| formula | symmetry | system | measured | theory | remark | surface formation energy [J/m^2] |
|---|---|---|---|---|---|---|
| (112̄0) Al₅P₃As₂ surface | R3m | 3.9 Å thick | - | PET-OMat-S+D3(BJ) (machine-learned potential) | - | 0.88 |
| (100) ZrCuSiAs surface | P4/nmm | 3.7 Å thick | - | PET-OMat-S (machine-learned potential) | - | 1.34 |
| (110) zinc blende GaAs surface | - | 6.0 Å thick | surface energy = 0.76 J/m² (single crystal, (110) face, double cantilever beam) | PET-OMat-S (machine-learned potential) | - | 0.58 |
| YPaO4 | I41/amd | (110) surface, 3.8 Å film | - | SevenNet-0 (machine-learned potential) | - | 0.91 |
| (101̄0) CdZrN₂ surface | R3̄m | 3.8 Å thick | - | PET-MAD-S 1.6 (machine-learned potential) | - | 1.62 |
| low cristobalite (SiO₂) | - | (100) face, 7.6 Å thick | SiO2 (amorphous, fused silica): mean surface energy = 0.3 J/m² (approximate, solid-vapour) | non-SCC DFTB (tight binding) | - | 0.56 |
| (110) PtGe₂ surface | Pnnm | 12.7 Å thick | - | vdW-DF-cx | doubtful: it includes the strain energy of another functional's geometry | 1.17 |
| (112̄0) MgCd₂S₂Se surface | P3m1 | 8.4 Å thick | - | PBEsol+D3 | doubtful: it includes the strain energy of another functional's geometry | 0.64 |
| Sn2SeTe | C2/m | (100) surface, 21.3 Å film | - | PET-OMat-S (machine-learned potential) | - | 0.21 |
| (101̄0) kagome FeGe surface | - | 14.3 Å thick | - | SevenNet-0 (machine-learned potential) | - | 1.35 |
| ZrO2 | P42/nmc | (100) surface, 10.8 Å film | ZrO2 (tetragonal, P42/nmc): mean surface energy = 0.9 J/m² (powder, nanostructure, surface enthalpy, nanocrystalline, area from XRD crystallite size, oxide melt solution calorimetry) | DFT-PBEsol | - | 1.19 |
| (110) β-Ga₂O₃ surface | - | 9.0 Å thick | - | PBE+D3(BJ) | doubtful: it includes the strain energy of another functional's geometry | 1.68 |
| Ti2Ni2In | P42/mnm | (100) surface, 6.8 Å film | - | DFT-PBEsol | - | 2.17 |
| Au2O3 | Fdd2 | (010) surface, 6.4 Å film | - | SevenNet-0 (machine-learned potential) | - | 0.68 |
| (110) KAlTi₂O₆ surface | Amm2 | 6.4 Å thick | - | DFT-r2SCAN | doubtful: it includes the strain energy of another functional's geometry | 1.20 |
| (001) Ni₃In₂Bi₂ surface | C2/m | 10.2 Å thick | - | DFT-PBEsol | - | 0.87 |
| (112̄0) TiMoC surface | P3m1 | 4.5 Å thick | - | DFT-PBEsol | - | 3.26 |
| (110) bcc W surface | - | 6.7 Å thick | W (Im-3m): mean surface energy = 2.9 J/m² (crystal-vapor) | PET-OMat-S (machine-learned potential) | - | 3.18 |
| ZrTiN | Cmmm | (010) surface, 11.5 Å film | - | DFT (LDA) | doubtful: it includes the strain energy of another functional's geometry | 2.81 |
| (100) GeTiO₄ surface | Cmmm | 9.7 Å thick | - | rigid-ion Morse (force field) | - | 1.90 |
| (010) AgTlTe surface | Pnma | 9.9 Å thick | - | DFT-PBEsol | doubtful: it includes the strain energy of another functional's geometry | 0.32 |
| (112̄0) CoNiSi₄ surface | R3̄m | 3.8 Å thick | - | WC | doubtful: it includes the strain energy of another functional's geometry | 1.78 |
| (010) ZrHfO₄ surface | P2₁/m | 6.9 Å thick | - | MS2 | doubtful: it includes the strain energy of another functional's geometry | 1.40 |
| (010) CoNiGeSi surface | Pmc2₁ | 11.8 Å thick | - | DFT-r2SCAN | doubtful: it includes the strain energy of another functional's geometry | 2.11 |